compound  symmetry  observed  theory  result
C10H8BI2N2  P-1  -  r2SCAN+D3(BJ)  polycrystalline shear modulus in the Voigt-Reuss-Hill approximation 4.19 GPa; modulus of elasticity (Hill average) 11.03 GPa; Poisson's ratio from the Hill-averaged bulk and shear moduli 0.315
CdSe  P63/mmc  CdSe (P63mc): shear modulus 15.3 GPa, Young's modulus 42 GPa, Poisson's ratio 0.37  r2SCAN+rVV10  polycrystalline shear modulus in the Voigt-Reuss-Hill approximation 14.28 GPa; modulus of elasticity (Hill average) 39.52 GPa; Poisson's ratio from the Hill-averaged bulk and shear moduli 0.383
rhombohedral cadmium monosulfide  No. 160  CdS (P63mc): shear modulus 15 GPa; CdS (hexagonal, P63mc): Young's modulus 42 GPa (polycrystal, 293 K)  SOGGA  polycrystalline shear modulus in the Voigt-Reuss-Hill approximation 16.82 GPa; modulus of elasticity (Hill average) 46.34 GPa; elastic stiffness constant C11 87.45 GPa; elastic stiffness constant C12 54.54 GPa; elastic stiffness constant C13 46.92 GPa
orthorhombic Pd₄Pt₃ intermetallic  No. 44  -  PET-OMat-S (machine-learned potential)  polycrystalline shear modulus in the Voigt-Reuss-Hill approximation 41.19 GPa; modulus of elasticity (Hill average) 115.5 GPa; Poisson's ratio from the Hill-averaged bulk and shear moduli 0.402; polycrystalline longitudinal elastic wave velocity v_l 4.015 km/s; polycrystalline transverse sound velocity 1.625 km/s; Debye characteristic temperature from elastic data 220.3 K
monoclinic SrCaLa₂Ag₂Se₆  No. 6  -  MACE-MPA-0 (machine-learned potential)  polycrystalline shear modulus in the Voigt-Reuss-Hill approximation 22.52 GPa; modulus of elasticity (Hill average) 57.64 GPa; Poisson's ratio from the Hill-averaged bulk and shear moduli 0.280; polycrystalline longitudinal elastic wave velocity v_l 3.661 km/s; polycrystalline transverse sound velocity 2.025 km/s; Debye characteristic temperature from elastic data 222.3 K
La3CuTiSe7  P63  -  PET-OMat-S (machine-learned potential)  polycrystalline shear modulus in the Voigt-Reuss-Hill approximation 23.77 GPa; modulus of elasticity (Hill average) 61.61 GPa; elastic stiffness constant C11 87.81 GPa; elastic stiffness constant C12 33.20 GPa; elastic stiffness constant C13 36.03 GPa; elastic stiffness constant C33 68.91 GPa
tetragonal MnAlSn intermetallic  No. 129  -  PET-OMat-S (machine-learned potential)  polycrystalline shear modulus in the Voigt-Reuss-Hill approximation 50.71 GPa; modulus of elasticity (Hill average) 124.8 GPa; elastic stiffness constant C11 127.2 GPa; elastic stiffness constant C12 68.18 GPa; elastic stiffness constant C13 28.93 GPa; elastic stiffness constant C33 189.0 GPa
orthorhombic Au₇Cu intermetallic  No. 69  -  PET-OMat-S (machine-learned potential)  polycrystalline shear modulus in the Voigt-Reuss-Hill approximation 9.56 GPa; modulus of elasticity (Hill average) 28.02 GPa; Poisson's ratio from the Hill-averaged bulk and shear moduli 0.465; polycrystalline longitudinal elastic wave velocity v_l 2.890 km/s; polycrystalline transverse sound velocity 0.743 km/s; Debye characteristic temperature from elastic data 97.66 K